Computed values

According to RPBE//r2SCAN+rVV10, the etch step Cl2(g) → Cl (on 1 O) + Cl (on 1 W) (Cl2 breaking its Cl-Cl bond) on m-WO3(001), clean surface (1.08 nm² cell) (remark: not checked against measurements) has a reactant adsorption energy before reaction (negative means binding) of 0.25 eV and an energy of reaction, separated reactants to product of 1.67 eV.

At the DD-PBE0 on HSE06 geometries level, Si_{La}-V_{O} in A-type La2O3 (charge 0, spin 1/2, on the O site with 4 La at a mean 2.39 Å, about Cs symmetry, nucleus: O with 4 La at 2.36 to 2.41 Å, 4.66 Å from the atom with the most spin) (remark: this charge is never the stable one) shows an isotropic ¹⁷O HFCC of -1.79 MHz, an anisotropic ¹⁷O hyperfine coupling constant b (A∥ = a + 2b) of -1.71 MHz and a N↑ − N↓ in the atom's Voronoi cell of 0.027 electrons.

At the LAK on r2SCAN geometries level, an In atom (neighbours O at 2.13, 2.15, 2.15, 2.24, 2.29 and 2.50 Å; nearest metal Ga at 3.09 Å; 2.07 Å from the defect) at an O vacancy (charge +1; the missing O was bonded to 1 In, 1 Ga and 2 Zn; nearest metals Ga at 2.0 Å, In at 2.1 Å, Zn at 2.7 Å, Zn at 2.8 Å and In at 3.3 Å) in low-density a-InGaZnO4 model with ρ = 4.75 g·cm⁻³ (remark: not checked against measurements; a learned potential made the glass; the isotropic part lacks core polarization; this form is never the stable one in HSE06) shows a Fermi contact term for ¹¹⁵In of 108 MHz, a smallest-magnitude eigenvalue of the In-115 hyperfine matrix of 106 MHz, a middle eigenvalue of the In-115 hyperfine matrix (ordered by magnitude) of 107 MHz and a ¹¹⁵In HFCC (largest-magnitude principal component) of 111 MHz.

At the PBE0-D3(BJ)//ωB97X-D3(BJ) level, the gas-phase ligand exchange Pt(CH2CHCH2)2 + Si2H6 → PtH(CH2CHCH2) + CH2CHCH2SiH2SiH3 (remark: not checked against measurements; a lower saddle may exist) shows a TS enthalpy at 298 K relative to separated reactants (singlet pathway, step 2 of 2) of 47.7 kJ/mol.

According to rev-vdW-DF2//r2SCAN+rVV10, the reaction NH2N(CH3)2(g) → NH2* + N(CH3)2* (dissociative adsorption; NH2 goes to the N atom and N(CH3)2 to the Ga atom) at two top atoms that face each other across a trough (bare Ga and bare N) on bare GaN(10-10) (1.32 nm² cell) (remark: not checked against measurements) has a reactant adsorption energy (negative if bound) of -2.10 eV and a product energy referenced to the separated reactants of -1.31 eV.

According to harmonic transition-state theory on rev-vdW-DF2, CH3OH* → CH3O* + H* on Ru(0001) precovered with 2.9 CH2CHCH2/nm² (1.02 nm² cell) (remark: this method missed its lab check on clean surfaces' barriers; any barrier to entering the layer is left out) has a log₁₀ of the reaction probability per gas-surface collision at 300 °C, without blocking by the layer of -2.2.

At the r2SCAN ΔSCF level, an In atom (with a share of the trapped electrons; neighbours O at 2.14, 2.14, 2.23, 2.56 and 2.62 Å; nearest metal In at 3.05 Å; 1.74 Å from the defect) at an O vacancy with one H 2.0 Å away (charge -1; as H on metal; the missing O was bonded to 3 In; the metals nearest to the vacant site are In at 1.7 Å, In at 1.7 Å, In at 2.2 Å, Ga at 3.6 Å and Ga at 3.6 Å) in amorphous mixed oxide of indium, gallium and zinc in the atomic proportions 3:1:2 (remark: not checked against measurements; a learned potential made the glass; metals trap two of the electrons, and in HSE06 such forms are almost never as stable as charge +1; without the cell's charged background, about 0.2 eV higher per unit of positive charge) shows an In 3d core-level binding energy shift relative to the In average in the defect-free film of -0.51 eV.

According to r2SCAN meta-GGA, In [I4/mmm, no. 139] (body-centred tetragonal structure, in shear on (011) along [11-1], other stresses relaxed) (remark: in r2SCAN the structure is unstable, or nearly so, even before it's strained) has an ε⊥ (normal to the slip plane) at shear strain γ = 1.4% of -0.2 %, an ε⊥ (normal to the slip plane) at shear strain γ = 2.4% of -0.2 %, an ε⊥ (normal to the slip plane) at shear strain γ = 3% of -0.1 %, an ε⊥ (normal to the slip plane) at shear strain γ = 3.5% of -0.1 %, an ε⊥ (normal to the slip plane) at shear strain γ = 3.9% of -0.1 % and an ε⊥ (normal to the slip plane) at shear strain γ = 4.4% of -0.1 %.

At the harmonic transition-state theory on RPBE//rev-vdW-DF2 level, the reaction Ta(CH3O)5(NH2)* → Ta(CH3O)4(NH2)* + CH3O* on N-terminated ε-TaN(10-11) (remark: a bond is so stretched that an adsorbate may be little more than its pieces; an earlier saddle may be higher; no saddle was found on the path) shows a log10 of the reverse rate coefficient in s⁻¹ per surface site at 300 °C, for unit coverages of the reacting species of -6.6.

According to ωB97M-V//ωB97X-D3(BJ), the gas-phase dissociation GeMe3(NiPr2) → GeMe3 + NiPr2 (remark: not checked against measurements) has a bond strength (BDE, 0 K) of 3.13 eV.

At the HSE06 on r2SCAN geometries level, an O atom (bonded to 1 In and 2 Ga; 2.74 Å from the defect) at an O vacancy holding two H (charge 0; as two H on metals; the missing O was bonded to 2 Ga; nearest metals Ga at 1.7 Å, Ga at 1.9 Å, Ga at 2.6 Å, In at 3.4 Å and In at 3.5 Å) in amorphous In-Ga mixed oxide with a molar In-to-Ga ratio of 1:2 (remark: such values missed their lab check; a learned potential made the glass; includes a lasting rearrangement of the glass) shows a C_Q(¹⁷O) of 5.68 MHz.

According to r2SCAN ΔSCF, an In atom (with a share of the trapped electrons; neighbours O at 2.14, 2.20 and 2.21 Å; nearest metal Zn at 2.57 Å; 1.72 Å from the defect) at an O vacancy holding one H (charge -1; as H on metal; the missing O was bonded to 1 In, 1 Ga and 2 Zn; nearest metals In at 1.7 Å, Zn at 2.1 Å, Zn at 2.2 Å, Ga at 2.6 Å and Ga at 3.5 Å) in amorphous mixed oxide of indium, gallium and zinc in the atomic proportions 1:1:2 (remark: not checked against measurements; a learned potential made the glass; metals trap two of the electrons, and in HSE06 such forms are almost never as stable as charge +1; without the cell's charged background, about 0.2 eV higher per unit of positive charge) has an In 3d core-level binding energy shift relative to the In average in the defect-free film of -0.15 eV.

At the BEEF-vdW on rev-vdW-DF2 geometries level, an ordered monolayer of the phosphonic acid C6H7O3P (R-PO(OH)2 → RPO3H* + H*, R = phenyl, H* on a surface anion) on bare tetragonal SrTiO3(001), SrO-ended (remark: not checked against measurements; a small difference, which magnifies errors; at one density or more, protons moved, so the layer isn't quite the equation's product) shows a ΔE_rxn per additional molecule for a coverage change from 3.30 to 4.95 nm⁻² (exothermic if negative) of -1.5 eV.

At the RPBE on r2SCAN geometries level, dissolved Pd in NbN [P-6m2, no. 187] (rich limits set by the pure elements or spontaneous vacancies, ignoring other compounds) (remark: the same calculation in r2SCAN missed its lab check) shows an activation energy for Nb-vacancy-mediated diffusion at equilibrium under Nb-rich conditions, referenced to the most stable site of 4.98 eV and an activation energy for Nb-vacancy-mediated diffusion at equilibrium under N-rich conditions, referenced to the most stable site of 3.08 eV.

According to HSE06 on r2SCAN geometries, an O atom (bonded to 3 Zn; 3.50 Å from the defect) at an O vacancy with one H 3.7 Å away (charge -1; as H on metal; the missing O was bonded to 4 Zn; the metals nearest to the vacant site are Zn at 1.3 Å, Zn at 1.7 Å, Zn at 1.7 Å, Zn at 2.8 Å and In at 3.3 Å) in amorphous In-Zn mixed oxide with a molar In-to-Zn ratio of 1:3 (remark: such values missed their lab check; a learned potential made the glass; it may ionize in a larger cell; metals trap two of the electrons, and in HSE06 such forms are almost never as stable as charge +1; includes a lasting rearrangement of the glass) has a C_Q(¹⁷O) of 4.57 MHz.

According to r2SCAN ΔSCF, an In atom (neighbours O at 2.07, 2.13, 2.17, 2.29 and 2.31 Å; H at 1.87 Å; nearest metal Zn at 3.22 Å; 1.87 Å from the defect) at an O vacancy holding two H (charge 0; as two H on metals; the missing O was bonded to 4 In; nearest metals In at 1.9 Å, In at 2.1 Å, In at 2.4 Å, In at 2.6 Å and In at 3.4 Å) in amorphous In-Zn mixed oxide with a molar In-to-Zn ratio of 2:1 (remark: not checked against measurements; a learned potential made the glass) has an In 3d core-level binding energy shift relative to the In average in the defect-free film of -0.42 eV.

According to HISS + one-dimensional multiphonon theory with HSE06 coupling, Bi on Zn's site in wurtzite ZnO [P63mc] (net spin 1 μB at charge +2 and 0 μB at charge +1) (remark: from an extrapolated curve; other routes probably dominate; such values missed their lab check badly, and real capture can be far faster) has a direct MPE electron capture cross section at room temperature (initial charge +2) of 6.3e-21 cm².

According to r2SCAN+rVV10, a free-standing (001) film of 6 cation layers cut from monoclinic (P21/c) HfO2 (2×1 cell, bare, doped with 1 Al for Hf and 1 interstitial H per 53 Å² cell, dopants in the middle layers) (remark: not checked against measurements) has an average bond-vector change from doping in the 1-from-surface cation layer, both-face mean of 0.03 Å, an average bond-vector change from doping in the 2-from-surface cation layer, both-face mean of 0.07 Å and an average bond-vector change from doping in the 3-from-surface cation layer, both-face mean of 0.13 Å.

At the HSE06 hybrid DFT level, the Au_{C} defect in cubic diamond (C) (charge +1, spin 1, about C3v symmetry, nucleus: C with 4 C at 1.54 to 1.57 Å, 2.95 Å from the atom with the most spin, mean of 3 alike) shows an isotropic HFCC for ¹³C of 6.81 MHz, a ¹³C anisotropic hyperfine parameter b (A∥ = a + 2b) of -0.56 MHz, a N↑ − N↓ in the atom's Voronoi cell of 0.017 electrons, a PAW-sphere s spin population of the atom of 0.002 electrons and a p-orbital spin population in the atom's PAW sphere of 0.010 electrons.

According to B2GP-PLYP-D3(BJ)//ωB97X-D3(BJ), the gas-phase dissociative electron attachment e⁻ + AsMe2(OiPr) → AsMe2 + OiPr⁻ (remark: not checked against measurements) has a thermodynamic energy threshold E_thr at 0 K of 1.39 eV.

At the r2SCAN meta-GGA level, an N vacancy with added O near the interface of Si3N4 on the polar faces of GaN (6.0 Å into the GaN from interface 2, the N face, (000-1), of GaN against Si3N4) (remark: one site in one model; shallow levels aren't counted) shows a charge state with the lowest formation energy at every Fermi level in the GaN gap of 1 e.

According to LAK on r2SCAN geometries, a Ga atom (bonded to 5 O; to 4 O without the defect; 2.43 Å from the defect) at interstitial H (charge -1; as a hydroxyl; nearest metals Ga at 2.4 Å, Ga at 2.5 Å, Ga at 2.9 Å, Ga at 3.0 Å and Ga at 3.2 Å) in amorphous Ga-Zn oxide (Ga:Zn = 5:1) (remark: such values missed their lab check; a learned potential made the glass; metals trap two of the electrons; includes a lasting rearrangement of the glass) has a ⁷¹Ga quadrupolar coupling constant C_Q of -10.7 MHz.

According to HSE06 hybrid DFT, Si_{Hf}-Si_{Hf} in hafnon (HfSiO4) (in its lowest form at each charge) (remark: not checked against measurements) has a lowest principal value of the force dipole tensor at defect charge q = 0 (positive when it dilates the crystal) of -44.4 eV, an intermediate principal elastic dipole component, charge 0 (sign convention: positive = expansive) of -9.8 eV and a largest principal value of the elastic dipole tensor in charge state 0 (positive for lattice expansion) of 6.4 eV.

According to binary-encounter-Bethe (BEB) theory on G0W0 levels//ωB97X-D3(BJ), gaseous SnCl3(O2CH) (name: trichloro(formato)tin) (remark: not checked against measurements) has an electron-impact ionisation rate coefficient for Maxwellian electrons at kT = 2 eV of 2.3e-16 m³/s, an electron-impact ionisation rate coefficient for Maxwellian electrons at kT = 3 eV of 2.5e-15 m³/s, an electron-impact ionisation rate coefficient for Maxwellian electrons at kT = 5 eV of 2e-14 m³/s and an electron-impact ionisation rate coefficient for Maxwellian electrons at kT = 10 eV of 1.1e-13 m³/s.

According to BEEF-vdW on rev-vdW-DF2 geometries, an ordered monolayer of the carboxylic acid C7HF5O2 (R-COOH → RCOO* + ½ H2, R = pentafluorophenyl) on pristine Ag(111) (3.47 molecules per nm², 2 per cell) (remark: not checked against measurements) has a ΔE_rxn per molecule (vs uncoated surface + gas, negative if favourable) of -0.54 eV and a work function of the bare surface of 4.65 eV.

At the r2SCAN meta-GGA level, C_{As}-Te_{As} in CuAu-type In0.5Ga0.5As (In and Ga in alternate (001) planes (the real alloy is mostly random), charge 0, atom: Te with 2 Ga at 2.74 to 2.85 Å and 2 In at 2.84 Å, part of the defect) shows a QTAIM atomic charge of Te in the ground state of -0.55 e.

At the HSE06 hybrid DFT level, In_Si + H near the HfO2/Si(001) interface (3.0 Å into the Si from interface 1, the upper (001) face of Si against HfO2) (remark: one site in one model; its depth differs with its charge) shows a net magnetic moment (spin only) in charge state 0 of 0.00 Bohr magnetons.

At the HSE06 on r2SCAN geometries level, cubic BN (F-43m) doped with C on 3.12% of the B sites (2.7×10²¹ cm⁻³) (periodic array of neutral dopants, at the undoped r2SCAN lattice, site symmetry 3m, no spin-orbit coupling) (remark: not checked against measurements; the valence band edge is ill-defined) shows a doping-induced shift of the lowest level of the split valence band edge (minority spin) of -0.927 eV, a spectral weight of the lowest-lying minority-spin level derived from the valence-band edge of 10 %, a doping-induced valence-band-edge shift ΔEv for the second-lowest split component (minority spin) of -0.070 eV, a 2nd-lowest Ev sublevel spectral weight (minority spin) of 65 %, a doping-induced shift of the third-lowest level in the VB-edge splitting, minority-spin channel of 0.549 eV and a relative spectral weight of the third-lowest level of the split VB edge, minority spin of 23 %.

According to transition-state theory on HSE06//r2SCAN+rVV10 with r2SCAN+rVV10's prefactor, a single Si atom adsorbed on monolayer 1T-SnS2 (remark: the same calculation in r2SCAN+rVV10 missed its lab check on barriers; may depend on the cell and k-mesh) has a Γ_hop per path in the easiest direction at 25 °C of 9e+06 s⁻¹, a Γ_hop per path in the easiest direction at 100 °C of 1.3e+08 s⁻¹, a Γ_hop per path in the easiest direction at 250 °C of 2.8e+09 s⁻¹ and a Γ_hop per path in the easiest direction at 400 °C of 1.6e+10 s⁻¹.

According to rev-vdW-DF2, a bilayer of H-MoSTe (S-Mo-Te from the bottom) in AbA BcB stacking (sites lettered from the bottom, anions in capitals) (remark: not checked against measurements; rough, as the gap is nearly or fully closed) has a VBM energy with the top-side vacuum level set to zero of -3.574 eV and a vacuum-aligned CBM (top-side vacuum reference) of -3.528 eV.

According to r2SCAN meta-GGA, a free-standing 0.77 nm diameter [010] nanowire of Cu3Al [Pmmn] (with the a axis shorter than b, 20 atoms per repeat, as Al5Cu15, 300 K, current along the wire) (remark: not checked against measurements) has a ballistic conductance G with a rigid -0.2 eV shift of the Fermi level of 5.57 G₀, a ballistic conductance G with a rigid -0.1 eV shift of the Fermi level of 5.36 G₀, a ballistic conductance G with a rigid +0.1 eV shift of the Fermi level of 6.07 G₀ and a ballistic conductance G with a rigid +0.2 eV shift of the Fermi level of 6.40 G₀.

According to r2SCAN+rVV10//rev-vdW-DF2, the elementary step HCOOH* → HCO* + OH* over Mo(110) in the presence of 1.7 preadsorbed C6H6 species per nm² (1.75 nm² cell) (remark: the same calculation in rev-vdW-DF2 missed its lab check on clean surfaces' barriers) has an activation energy from the adsorbed reactant of 0.17 eV and a reverse Ea relative to isolated adsorbed products of 1.72 eV.